Calculations on the reaction 7/2 [Al(N(CH3)2)3]2(g) + ZrI4(g) → ZrAl3(s) + 4 Al(N(CH3)2)2I(g) + 13 CH3NCH2(g) + 13/2 H2(g) with RPBE//rev-vdW-DF2 (remark: this method missed its lab check, putting depositions too far uphill) yield a reaction energy without zero-point or thermal corrections of 17.27 eV, a free energy change of the reaction at 200 °C, 1 bar of each gas of 0.08 eV, a free energy change of the reaction at 300 °C, 1 bar of each gas of -2.98 eV and a free energy change of the reaction at 400 °C, 1 bar of each gas of -6.04 eV. Calculations on K on Al's site in wurtzite AlN (P63mc) (net spin 0 μB at charge 0 and 1 μB at charge -1) with r2SCAN + one-dimensional multiphonon theory with HSE06 coupling (remark: the spin is unsure; may be a broken-symmetry spin state; the carrier changes its orbital on the way; from an extrapolated curve; other routes probably dominate; depends on where the coupling is taken; such values missed their lab check badly, and real capture can be far faster) yield a hole capture cross section by direct multiphonon emission at 300 K for the defect in charge state -1 of 8.6e-16 cm². With r²SCAN, we obtain for a Ga atom (with a share of the trapped electrons; neighbours O at 1.86, 1.90 and 1.96 Å; nearest metal Ga at 2.62 Å; 1.41 Å from the defect) at an O vacancy (charge 0; the missing O was bonded to 1 In and 2 Ga; nearest metals Ga at 1.3 Å, Ga at 1.4 Å, In at 2.6 Å, Ga at 3.3 Å and In at 3.7 Å) in amorphous In-Ga oxide (In:Ga = 1:5) (remark: a learned potential made the glass) a ns(defect) − ns(no defect) within the same atom's sphere of 0.09. With r2SCAN+rVV10, we obtain for HfO2:Sr (Pca2₁, 6.25% cation-site substitution, 3.12% of O sites vacant for charge balance) ((111)-oriented film at -2% biaxial strain, single Hf30Sr2O62 special quasirandom structure, lowest unconstrained polarization-switching path found for 32 formula units) an average volume per cation in the transition-state structure of 32.77 Å³ and a calculated energy band gap (at the transition state) of 4.50 eV. With TASK, we obtain for an O-vacancy defect close to the Al2O3-on-In0.5Ga0.5As(001) interface (In0.5Ga0.5As termination: As) (1.8 Å into amorphous Al2O3 from interface 1, the upper As-terminated In0.5Ga0.5As(001) face against Al2O3) (remark: one site in one model; one charge is only metastable; the carrier is trapped on other atoms nearby; the same calculation in HSE06 missed its lab check) an Et − Ev (+1/0), In0.5Ga0.5As of -0.32 eV. Calculations on the In_Si-S_Si complex in Si (spin magnetic moments of 0 and 1 μB in charge states +1 and 0, respectively) with r2SCAN + one-dimensional multiphonon theory with HSE06 coupling (remark: from an extrapolated curve; other routes probably dominate; such values missed their lab check badly, and real capture can be far faster) yield an electron capture cross section by direct multiphonon emission at 300 K for the defect in charge state +1 of 1.1e-14 cm². With ωB97M-V//r2SCAN+rVV10, we obtain for the reaction Sn(en)* + 4 F* → Sn vacancy + SnF4(en)(g) (en = ethylenediamine) at a top Sn atom (originally bonded to 6 F) on SnF4(001) (1.65 nm² cell) (remark: not checked against measurements) an energy required for desorption of the etch product of 4.53 eV. Calculations on an In atom (bonded to 5 O and 1 H; to 5 O without the defect; 1.94 Å from the defect) at an O vacancy holding one H (charge -1; as H on metal; the missing O was bonded to 2 Ga; nearest metals Ga at 1.4 Å, Ga at 1.7 Å, Ga at 2.6 Å, In at 2.9 Å and In at 3.5 Å) in amorphous indium-gallium oxide (1:2 In:Ga) with LAK on r2SCAN geometries (remark: such values missed their lab check, which had only other elements; a learned potential made the glass; metals trap two of the electrons, and in HSE06 such forms are almost never as stable as charge +1) yield a ¹¹⁵In C_Q of -206 MHz. With r2SCAN+rVV10, we obtain for one Cl2 molecule in OSG (SiCOH) with one methyl group per Si atom (modeled as Si22C22O33H66) (min.-energy site, 1 cell, d(center–nearest atom) = 2.2 Å in pristine glass, min. contact d(Cl···O) = 2.58 Å) (remark: not checked against measurements; the glass is a bond-switching model; for the intact gas, which may also react with the glass) a binding energy of the dissolved species in the host (free gas as zero, negative if bound) of -0.44 eV and a solution-energy zero-point correction ΔE_ZPE of 0.03 eV. Calculations on a silicon dangling bond back-bonded to three silicon atoms near the interface of HfSiO4 with Si(001) (0.6 Å into the Si from interface 1, the upper (001) face of Si against HfSiO4, total charge 0, reaction: Si• + HF → Si-F + H) with r2SCAN+rVV10 (remark: one path at one site in one model; the released atom ends up bonded, not free; the climb out of an intermediate well exceeds this barrier; more than one step, with one saddle converged; not checked against measurements) yield an activation energy for the reverse reaction, Ea,r of 0.51 eV. With rev-vdW-DF2, we obtain for P substituting for Ni at the coincidence interface of NiAl(110) with two sheets of graphene (one solute in every 1.04 nm², 9:20 surface cells coincident, 30° twist, graphene lattice strained by 0.8% and -1.2%) (remark: not checked against measurements; an idealized interface, with no sites tried inside the graphene) a solute binding energy at the most stable site relative to a substitutional site in bulk NiAl, negative if bound of -1.72 eV. Calculations on the Si_Hf-Vac_Hf complex in HfSiO4 (I4_1/amd, #141) (charge 0, spin 1, about C1 symmetry, nucleus: O with 1 Si at 1.62 Å and 2 Hf at 2.12 to 2.34 Å, 5.22 Å from the atom with the most spin) with r2SCAN on HSE06 geometries (remark: in a test radical the isotropic part was over 25% off the all-electron value) yield an isotropic hyperfine interaction with the oxygen-17 nucleus of -3.90 MHz and an anisotropic part b of the ¹⁷O hyperfine interaction (A∥ = a_iso + 2b) of -3.31 MHz.